Simulation summary

[r2SCAN meta-GGA] In7As5Sb2 (space group Immm), neutral As interstitial, 28-atom cell: N(E) within ~0.4 eV of EF = 0.338 states/eV per atom
[HSE06+D3(BJ)] tetragonal HfTaSe (space group P4/nmm), V_{Hf}⁰, 24 atoms per supercell: N(E) within ~0.4 eV of EF = 0.430 states/eV per atom
[HSE06 hybrid DFT] monoclinic LaSbO4 (space group C2/c): median optical excitation energy = 10.79 eV
[DFT (PBEsol)] MgAl2SeS3 (space group Cm): CBM effective mass = 0.32 m_0
[DFT-LDA] hexagonal Sc3IrRh2Sn3 (space group P-62m), (10-10) facet, 19.2 Å thick film (remark: doubtful: it includes the strain energy of another functional's geometry): surface formation energy = 1.73 J m⁻²
[vdW-DF3-opt1] Ni4Cu4Zn (space group I4/mmm), (001) surface, 7.1 Å film: N(E) within ~0.2 eV of EF = 1.073 states/eV per atom
[DFT (PBEsol)] Nb2CSSe, neutral Nb vacancy (6-fold site) in a sheet, 35-atom cell: N(E) within ~0.4 eV of EF = 0.338 states/eV per atom
[HISS] tetragonal YbCu2Si2 (space group I4/mmm): calculated energy gap = 0.00 eV [lab value: band gap = 0 eV (ThCr2Si2 type, a metal, no gap)]
[r2SCAN meta-GGA] hexagonal Au3Ag2In3 (space group P63/mcm), Cd_{Ag}, site fraction 1/8: N(E) within ~0.4 eV of EF = 0.282 states/eV per atom
[DFT (PBEsol)] orthorhombic NbCo6Al5 (space group Cmmm), (010) facet, 12.2 Å thick film: work function φ = 4.96 eV
[HSE06 hybrid DFT] Tl2HSBr, slab cut parallel to the (100) plane, around 12 Å in thickness, indices relative to the ordered structure's axes, outermost Tl exchanged for In: calculated direct gap Eg,dir = 2.467 eV
[HSE06 hybrid DFT] Ta8Pd, (100) film, about 10 Å thick, with Nb for the outermost Ta: calculated energy gap = 0.00 eV
[SCAN+rVV10] tetragonal MoCo2Ni (space group I-4m2) (remark: doubtful: it includes the strain energy of another functional's geometry): formation energy per atom = 0.05 eV atom⁻¹
[HSE06 hybrid DFT] orthorhombic Cs2CoSiO4 (space group Cmc21), Al_{Si}, site fraction 1/4 (remark: doubtful): calculated widest band gap in the vicinity of the Fermi level = 1.545 eV, calculated energy gap between occupied and unoccupied states = 0.764 eV
[r2SCAN meta-GGA] orthorhombic Nb4CoNi5Al2 (space group Amm2): cell volume per atom = 13.2 Å^3/atom
[HSE06 hybrid DFT] monoclinic SnGeSeTe (space group Pm), Sn_{Te}⁰, 32 atoms per supercell: calculated energy gap between occupied and unoccupied states = 0.000 eV